Computed values

Crystal & Space group & Theory & Result \\
\hline
monoclinic Re₂Ho₅O₁₂ & C2/m, No. 12 & r2SCAN meta-GGA & nearest neighbours (Re–O) 1.95 Å; nearest neighbours (Ho–O) 2.18 Å \\
chalcopyrite NaPN₂ & - & r2SCAN meta-GGA & nearest neighbours (P–N) 1.64 Å; nearest neighbours (Na–N) 2.40 Å \\
hexagonal lithium potassium sulfate & - & r2SCAN meta-GGA & nearest neighbours (S–O) 1.48 Å; nearest neighbours (Li–O) 1.91 Å; nearest neighbours (K–O) 2.84 Å \\
orthorhombic PdGeS & Pca2₁, No. 29 & r2SCAN meta-GGA & nearest neighbours (Ge–S) 2.30 Å; nearest neighbours (Pd–Ge) 2.47 Å \\
monoclinic ZnLiKO₂ & C2/m, No. 12 & r2SCAN meta-GGA & nearest neighbours (Li–O) 1.91 Å; nearest neighbours (Zn–O) 1.96 Å; nearest neighbours (K–O) 2.82 Å \\
orthorhombic MnSrN₃ & Cmcm, No. 63 & r2SCAN meta-GGA & nearest neighbours (N–N) 1.26 Å; nearest neighbours (Mn–N) 1.76 Å; nearest neighbours (Sr–N) 2.67 Å \\
14H-silicon carbide & - & r2SCAN meta-GGA & nearest neighbours (Si–C) 1.88 Å \\
trigonal Sr₃Ga₃Ge₂TaO₁₄ & P321, No. 150 & r2SCAN meta-GGA & nearest neighbours (Ge–O) 1.71 Å; nearest neighbours (Ga–O) 1.83 Å; nearest neighbours (Ta–O) 1.99 Å; nearest neighbours (Sr–O) 2.51 Å \\
PbS2 & I4/mcm & r2SCAN meta-GGA & nearest neighbours (S–S) 2.08 Å; nearest neighbours (Pb–S) 3.10 Å \\
InAsSe3 & Cmc21 & r2SCAN+rVV10 & nearest neighbours (As–Se) 2.47 Å; nearest neighbours (In–Se) 2.72 Å \\
monoclinic BiAgBaTe₃ & P2₁/m, No. 11 & r2SCAN+rVV10 & nearest neighbours (Ag–Te) 2.88 Å; nearest neighbours (Bi–Te) 3.09 Å; nearest neighbours (Ba–Te) 3.48 Å \\
Ga2SnO4 & Ama2 & r2SCAN meta-GGA & nearest neighbours (Ga–O) 1.82 Å; nearest neighbours (Sn–O) 2.11 Å \\
orthorhombic Tb₂SrO₄ & Pnma, No. 62 & r2SCAN meta-GGA & nearest neighbours (Tb–O) 2.22 Å; nearest neighbours (Sr–O) 2.62 Å \\
monoclinic sodium yttrium bromide (Na₃YBr₆) & P2₁/c, No. 14 & r2SCAN+rVV10 & nearest neighbours (Y–Br) 2.77 Å; nearest neighbours (Na–Br) 2.85 Å \\
cubic Li₉NS₃ & Pm3̄m, No. 221 & r2SCAN meta-GGA & nearest neighbours (Li–N) 2.06 Å; nearest neighbours (Li–Li) 2.37 Å; nearest neighbours (Li–S) 2.50 Å \\
monoclinic Sr₂GeTe₂S₂ & P2₁/m, No. 11 & r2SCAN+rVV10 & nearest neighbours (Ge–S) 2.23 Å; nearest neighbours (Ge–Te) 2.55 Å; nearest neighbours (Sr–S) 3.03 Å \\
Rb3V5O14 & P31m & r2SCAN meta-GGA & nearest neighbours (V–O) 1.60 Å; nearest neighbours (Rb–O) 2.94 Å \\
double perovskite barium zinc tungstate & - & r2SCAN meta-GGA & nearest neighbours (W–O) 1.93 Å; nearest neighbours (Zn–O) 2.14 Å; nearest neighbours (Ba–O) 2.87 Å \\
Ag2ZnF4 & Pbam & r2SCAN meta-GGA & nearest neighbours (Zn–F) 1.98 Å; nearest neighbours (Ag–F) 2.37 Å \\
RuO(SO4) & C2/c & r2SCAN meta-GGA & nearest neighbours (S–O) 1.48 Å; nearest neighbours (Ru–O) 1.83 Å \\
eldfellite (sodium iron(III) sulfate) & - & r2SCAN+U & nearest neighbours (S–O) 1.44 Å; nearest neighbours (Fe–O) 1.96 Å; nearest neighbours (Na–O) 2.38 Å \\
LaOI & P4/nmm & r2SCAN+rVV10 & nearest neighbours (La–O) 2.39 Å; nearest neighbours (La–I) 3.48 Å \\
LiScSi2O6 & C2/c & r2SCAN meta-GGA & nearest neighbours (Si–O) 1.60 Å; nearest neighbours (Sc–O) 2.01 Å; nearest neighbours (Li–O) 2.04 Å \\
monoclinic yttrium oxyhydroxide (YO(OH)) & P2₁/m, No. 11 & r2SCAN meta-GGA & nearest neighbours (O–H) 0.96 Å; nearest neighbours (Y–O) 2.27 Å \\
monoclinic Ru₃SrO₉ & P2₁/m, No. 11 & r2SCAN meta-GGA & nearest neighbours (Ru–O) 1.85 Å; nearest neighbours (Sr–O) 2.49 Å \\
ZnBeSi2N4 & I-4 & r2SCAN meta-GGA & nearest neighbours (Si–N) 1.74 Å; nearest neighbours (Be–N) 1.82 Å; nearest neighbours (Zn–N) 1.98 Å \\
rhombohedral HfCoF₆ & R3̄, No. 148 & r2SCAN+U & nearest neighbours (Hf–F) 2.00 Å; nearest neighbours (Co–F) 2.03 Å \\
monoclinic SnMgLa₂O₆ & P2₁/c, No. 14 & r2SCAN meta-GGA & nearest neighbours (Sn–O) 2.06 Å; nearest neighbours (Mg–O) 2.09 Å; nearest neighbours (La–O) 2.40 Å \\
tetragonal HgCu₂SiSe₄ & I4̄2m, No. 121 & r2SCAN meta-GGA & nearest neighbours (Si–Se) 2.31 Å; nearest neighbours (Cu–Se) 2.41 Å; nearest neighbours (Hg–Se) 2.69 Å \\
orthorhombic Na₂Si₂S₅ & Cmcm, No. 63 & r2SCAN meta-GGA & nearest neighbours (Si–S) 2.05 Å; nearest neighbours (Na–S) 2.85 Å \\
pyrite-type ruthenium disulfide & - & r2SCAN meta-GGA & nearest neighbours (S–S) 2.19 Å; nearest neighbours (Ru–S) 2.36 Å \\
tetragonal AgBaSF & P4/nmm, No. 129 & r2SCAN meta-GGA & nearest neighbours (Ba–F) 2.63 Å; nearest neighbours (Ag–S) 2.69 Å \\